{"compound": "CdHgSSe", "space_group": "R3m", "method": "PBE", "lattice parameter along the a axis [Å]": 4.313, "lattice constant c [Å]": 21.15}
{"compound": "RuNiAl2", "space_group": "Fm-3m", "system": "neutral ruthenium on the nickel site, 32-atom cell, from the pure elements", "method": "r2SCAN+rVV10", "formation enthalpy [eV]": -0.70}
{"compound": "In2TaNbP4Br4", "system": "ultrathin sheet", "method": "PBE", "calculated E_gap [eV]": 0.44}
{"compound": "Pd7PtGe4Si4", "space_group": "Pm", "method": "r²SCAN", "remark": "doubtful: it includes the strain energy of another functional's geometry", "E_mix (ref. Pt2GeSi and Pd2GeSi, both Pm) [meV atom⁻¹]": -4.781}